At the r²SCAN-L level, SrMgAg5 (I-4m2) shows a density of states within about 0.2 eV of the Fermi level of 0.383 states/eV per atom. At the r²SCAN+rVV10 level, ReTe$_2$ (P6$_3$/mmc) shows a density of states within about 0.2 eV of the Fermi level of 0.703 states/eV per atom. According to PBEsol, Co$_5$AlCu (I4mm) ((001) plane strained biaxially by +0.8%) has a density of states within about 0.2 eV of the Fermi level of 1.095 states/eV per atom, a spin polarisation near the Fermi level of -61.56 %, a largest spin moment on one atom of 1.710 μB, an energy relative to the unstrained cell of 0.434 meV/atom and a mean in-plane stress, positive in tension of 0.850 GPa. At the MGGAC level, HfZr$_2$O (C2) (pressurized to 6 GPa) shows a density of states within about 0.2 eV of the Fermi level of 0.507 states/eV per atom. According to r²SCAN, CrNi$_6$Sn (P4/mmm) (+2% [001] uniaxial strain) has a density of states within about 0.2 eV of the Fermi level of 0.981 states/eV per atom, a spin polarisation near the Fermi level of 51.03 %, a largest spin moment on one atom of 2.642 μB, an energy relative to the unstrained cell of 1.947 meV/atom and a uniaxial stress, positive in tension of 2.828 GPa. At the PBEsol level, Mo$_3$Co$_4$Sn$_2$ (P-3m1) ([1-100], [0001] shear strain component = +2.25%) shows a density of states within about 0.2 eV of the Fermi level of 1.086 states/eV per atom, a spin polarisation near the Fermi level of -23.26 %, a largest spin moment on one atom of 1.347 μB, an energy relative to the unstrained cell of -0.046 meV/atom and a shear stress of -0.131 GPa. According to r²SCAN, zeta-phase Ta$_4$C$_3$ has a density of states within about 0.2 eV of the Fermi level of 0.221 states/eV per atom, a shear modulus (Hill average) of 185.7 GPa, a Young's modulus (Hill average) of 462.1 GPa, an elastic constant C11 of 575.3 GPa, an elastic constant C12 of 164.8 GPa and an elastic constant C13 of 171.0 GPa. At the rev-vdW-DF2 level, Li3In (I4/mmm) (on the lattice of Pd3In) shows a density of states within about 0.2 eV of the Fermi level of 0.364 states/eV per atom, a mean Fermi velocity of 8.584 10⁵ m/s, an elastic constant C11 of 40.51 GPa, an elastic constant C12 of 41.60 GPa, an elastic constant C13 of 40.75 GPa and an elastic constant C33 of 33.56 GPa. According to PBEsol, MoPd$_3$ (P6$_3$/mmc) has a density of states within about 0.2 eV of the Fermi level of 0.895 states/eV per atom, a shear modulus (Hill average) of 94.38 GPa, a Young's modulus (Hill average) of 250.1 GPa, an elastic constant C11 of 386.3 GPa, an elastic constant C12 of 185.0 GPa and an elastic constant C13 of 146.0 GPa. According to WC, Sc4PdAg2Ga (R-3m) has a density of states within about 0.2 eV of the Fermi level of 0.829 states/eV per atom.